Computed values

Mg$_{2}$Ag$_{3}$Au$_{2}$ (C2/m) | DFT-r2SCAN | mean Bader charge on magnesium atoms: 1.60 e | mean Bader charge on silver atoms: -0.30 e | mean Bader charge on gold atoms: -1.14 e
Ti$_{2}$TaGe (P4/mmm) | DFT-r2SCAN | mean Bader charge on titanium atoms: 1.01 e | mean Bader charge on tantalum atoms: -0.64 e | mean Bader charge on germanium atoms: -1.39 e
ZnMnIrO$_{6}$ (P$\bar{3}$1c) | r2SCAN+U | mean Bader charge on zinc atoms: 1.47 e | mean Bader charge on manganese atoms: 2.01 e | mean Bader charge on iridium atoms: 2.25 e | mean Bader charge on oxygen atoms: -0.96 e
Fr5Rb3F8 (R-3m) | DFT-r2SCAN | mean Bader charge on francium atoms: 0.90 e | mean Bader charge on rubidium atoms: 0.89 e | mean Bader charge on fluorine atoms: -0.90 e
CsKAgP (P2$_{1}$/m) | r2SCAN+rVV10 | mean Bader charge on cesium atoms: 0.68 e | mean Bader charge on potassium atoms: 0.76 e | mean Bader charge on silver atoms: -0.18 e | mean Bader charge on phosphorus atoms: -1.26 e
K2AmCl6 (P21/c) | r2SCAN+rVV10 | mean Bader charge on potassium atoms: 0.87 e | mean Bader charge on americium atoms: 2.13 e | mean Bader charge on chlorine atoms: -0.64 e
CdAsBr (P21/m) | r2SCAN+rVV10 | mean Bader charge on cadmium atoms: 0.76 e | mean Bader charge on arsenic atoms: -0.23 e | mean Bader charge on bromine atoms: -0.52 e
Nb$_{4}$Zn (C2/m) | DFT-r2SCAN | mean Bader charge on niobium atoms: 0.12 e | mean Bader charge on zinc atoms: -0.49 e
Ba$_{2}$Co$_{5}$P$_{4}$ (C2/m) | DFT-r2SCAN | mean Bader charge on barium atoms: 1.25 e | mean Bader charge on cobalt atoms: 0.11 e | mean Bader charge on phosphorus atoms: -0.76 e
YAlO3 (Cmcm) | DFT-r2SCAN | mean Bader charge on yttrium atoms: 2.30 e | mean Bader charge on aluminum atoms: 2.55 e | mean Bader charge on oxygen atoms: -1.62 e
C$_{12}$H$_{8}$F$_{2}$N$_{2}$ (P2$_{1}$/c) | r2SCAN+rVV10 | mean Bader charge on carbon atoms: 0.14 e | mean Bader charge on hydrogen atoms: 0.08 e | mean Bader charge on nitrogen atoms: -0.51 e | mean Bader charge on fluorine atoms: -0.69 e
Y$_{5}$Ge$_{6}$ (Cmmm) | DFT-r2SCAN | mean Bader charge on yttrium atoms: 1.55 e | mean Bader charge on germanium atoms: -1.30 e
Ta$_{14}$Pt (P4$_{2}$/mnm) | DFT-r2SCAN | mean Bader charge on tantalum atoms: 0.15 e | mean Bader charge on platinum atoms: -2.14 e
Y5SiS5 (C2/m) | DFT-r2SCAN | mean Bader charge on yttrium atoms: 1.87 e | mean Bader charge on silicon atoms: -2.10 e | mean Bader charge on sulfur atoms: -1.45 e
SmIrSb (Pnma) | DFT-r2SCAN | mean Bader charge on samarium atoms: 1.58 e | mean Bader charge on iridium atoms: -1.48 e | mean Bader charge on antimony atoms: -0.10 e
La$_{2}$IrGa$_{3}$ (Fmmm) | DFT-r2SCAN | mean Bader charge on lanthanum atoms: 1.52 e | mean Bader charge on iridium atoms: -1.55 e | mean Bader charge on gallium atoms: -0.50 e
Fe$_{2}$CoPdN (P4/mmm) | DFT-r2SCAN | mean Bader charge on iron atoms: 0.85 e | mean Bader charge on cobalt atoms: 0.52 e | mean Bader charge on palladium atoms: -0.72 e | mean Bader charge on nitrogen atoms: -1.50 e
LiAcO$_{2}$ (Cmcm) | DFT-r2SCAN | mean Bader charge on lithium atoms: 0.87 e | mean Bader charge on actinium atoms: 2.19 e | mean Bader charge on oxygen atoms: -1.53 e
Bi2AlSe4Br (C2/m) | r2SCAN+rVV10 | mean Bader charge on bismuth atoms: 1.19 e | mean Bader charge on aluminum atoms: 2.20 e | mean Bader charge on selenium atoms: -0.98 e | mean Bader charge on bromine atoms: -0.64 e
AlTiV$_{2}$O$_{6}$ (R3) | r2SCAN+U | mean Bader charge on aluminum atoms: 2.59 e | mean Bader charge on titanium atoms: 2.29 e | mean Bader charge on vanadium atoms: 1.80 e | mean Bader charge on oxygen atoms: -1.41 e
NiRuRh$_{6}$ (P4/mmm) | DFT-r2SCAN | mean Bader charge on nickel atoms: 0.24 e | mean Bader charge on ruthenium atoms: 0.26 e | mean Bader charge on rhodium atoms: -0.08 e
Y$_{4}$RuIr$_{2}$ (R$\bar{3}$m) | DFT-r2SCAN | mean Bader charge on yttrium atoms: 1.56 e | mean Bader charge on ruthenium atoms: -1.38 e | mean Bader charge on iridium atoms: -2.42 e
C$_{28}$H$_{36}$S$_{2}$ (P$\bar{1}$) | r2SCAN+rVV10 | mean Bader charge on carbon atoms: -0.02 e | mean Bader charge on hydrogen atoms: 0.01 e | mean Bader charge on sulfur atoms: 0.19 e
Sr$_{2}$Cu$_{4}$Sb$_{3}$As (P$\bar{4}$m2) | DFT-r2SCAN | mean Bader charge on strontium atoms: 1.42 e | mean Bader charge on copper atoms: -0.09 e | mean Bader charge on antimony atoms: -0.61 e | mean Bader charge on arsenic atoms: -0.64 e
La$_{4}$Rh$_{3}$Au (Pmm2) | DFT-r2SCAN | mean Bader charge on lanthanum atoms: 1.33 e | mean Bader charge on rhodium atoms: -1.34 e | mean Bader charge on gold atoms: -1.31 e
LaRhZn11 (C2/m) | DFT-r2SCAN | mean Bader charge on lanthanum atoms: 1.41 e | mean Bader charge on rhodium atoms: -0.89 e | mean Bader charge on zinc atoms: -0.05 e
Na$_{2}$BiInBr$_{6}$ (R3) | r2SCAN+rVV10 | mean Bader charge on sodium atoms: 0.88 e | mean Bader charge on bismuth atoms: 1.53 e | mean Bader charge on indium atoms: 0.76 e | mean Bader charge on bromine atoms: -0.67 e
LiPd$_{2}$Sn$_{2}$ (P$\bar{3}$m1) | DFT-r2SCAN | mean Bader charge on lithium atoms: 0.87 e | mean Bader charge on palladium atoms: -0.84 e | mean Bader charge on tin atoms: 0.41 e
SrLaCuSi$_{3}$ (Fmmm) | DFT-r2SCAN | mean Bader charge on strontium atoms: 1.35 e | mean Bader charge on lanthanum atoms: 1.45 e | mean Bader charge on copper atoms: -0.54 e | mean Bader charge on silicon atoms: -0.75 e
Cu9Al4 (P-43m) | DFT-r2SCAN | mean Bader charge on copper atoms: -0.71 e | mean Bader charge on aluminum atoms: 1.59 e
C8H12CaN2O8 (P21/c) | r2SCAN+rVV10 | mean Bader charge on calcium atoms: 1.68 e | mean Bader charge on carbon atoms: 0.99 e | mean Bader charge on oxygen atoms: -1.29 e | mean Bader charge on nitrogen atoms: -1.31 e | mean Bader charge on hydrogen atoms: 0.28 e
HfZrN (P3m1) | DFT-r2SCAN | mean Bader charge on hafnium atoms: 0.85 e | mean Bader charge on zirconium atoms: 1.21 e | mean Bader charge on nitrogen atoms: -1.96 e